Simulation summary

| compound | symmetry | case | functional | remark | result |
|---|---|---|---|---|---|
| amorphous oxide of In and Ga in the atomic ratio 1:1 | - | In atom (bonded to 7 O at 2.08 to 2.38 Å), defect-free, quenched sample 8 | r2SCAN with semicore states | such values missed their lab check, which had only other elements; a learned potential made the glass | C_Q(¹¹⁵In) -151 MHz |
| an antiparallel bilayer of MoGe2N4 in AbBcBbA BaAcAaB stacking | - | sites lettered from the bottom, anions in capitals | optB86b-vdW | not checked against measurements | valence band edge referenced to the upper vacuum level -5.609 eV; conduction band minimum relative to the top vacuum level -4.698 eV |
| β-Ga$_{2}$O$_{3}$ | C2/m, no. 12 | Si dopant on a Ga site neighboring a Ca dopant on a Ga site (SiGa–CaGa), charge +1, spin 1/2, on the Ga site with 4 O at a mean 1.84 Å and the Ga site with 6 O at a mean 2.00 Å, about C1 symmetry, nucleus: O with 3 Ga at 1.84 to 1.96 Å, 2.84 Å from the atom with the most spin | DD-PBE0 on HSE06 geometries | - | isotropic ¹⁷O HFCC -9.31 MHz; anisotropic part b of the ¹⁷O hyperfine interaction (A∥ = a$_{iso}$ + 2b) -7.45 MHz; C$_{Q}$(¹⁷O) 4.56 MHz; Voronoi atomic spin population ρ 0.040 electrons |
| bare TiN(100) | - | N atom (in C4H10N; bonded to 2 C, and to Ti of the surface) of the adsorbed product of the step SiH2(NEt2)2 → SiH2(NEt2)* + NEt2*, coverage 0.86 per nm² | r2SCAN ΔSCF on r2SCAN+rVV10 geometries | its lab check passed, but had no case like this; the program warned about the relaxation's electronic state; the product may have lower forms; the hole is probably overscreened in this small cell | N 1s core-level binding energy (CLBE, Fermi-level reference, aligned to one measured peak) 397.85 eV; N 1s CLS relative to the substrate component 0.63 eV; final-state component of the N 1s CLS (referenced to the substrate line) 0.95 eV |
| outward hopping of atomic N at the Ru(10$\bar{1}$1) facet | - | 1.5 N atoms/nm², from its most stable site 2.15 to 4.3 Å deep to that up to 2.15 Å deep | BEEF-vdW on rescaled rev-vdW-DF2 geometries | the same calculation in rev-vdW-DF2 missed its lab check | energy barrier for the entire pathway, neglecting zero-point vibrational energy 1.08 eV |
| orthorhombic IrSi | Pnma, no. 62 | $\mathrm{Br_{i}}$ migration, at rest Br takes a site of Si and pushes that atom out, in the fastest direction, along [010], under 1 bar each of HBr and H2, as if the solution stayed dilute and no compound formed | PBEsol + harmonic transition-state theory on rescaled r2SCAN geometries and vibrations | not checked against measurements; the lowest interstitial has a host atom off its site, which may take a high barrier to reach; the small cell strains the interstitial, raising its energy; the small cell strains the saddle, raising its energy | base-10 logarithm of the permeability in atoms per meter per second at 100 °C -83.8; base-10 logarithm of the permeability in atoms per meter per second at 400 °C -38.9; base-10 logarithm of the permeability in atoms per meter per second at 800 °C -18.0 |
| monoclinic ZrO$_{2}$, space group P21/c, doped with gadolinium (12.5% of cation sites) and containing 3.12% compensating oxygen vacancies | - | clamped to the polar phase's (001) plane at +2% biaxial strain, in its own lowest orientation, one quasi-random Zr28Gd4O62 cell | r2SCAN+rVV10 | - | mean net Bader charge of Gd 2.20 e; mean net Bader charge of Zr 2.67 e; mean net Bader charge of O -1.35 e |
| borosilicate glass with an atomic ratio B:Si = 4:15 (modeled as Si$_{30}$B$_{8}$O$_{72}$) | - | one CO2 molecule, at one cell's lowest site, centred 2.85 Å from the nearest atom of the undisturbed glass, closest contact C to O 2.86 Å | r2SCAN+rVV10 | not checked against measurements; the glass is a bond-switching model | incorporation energy E$_{inc}$ (free-gas reference, negative means bound) -0.48 eV; E$_{sol}$(with ZPE) − E$_{sol}$(without ZPE) 0.02 eV |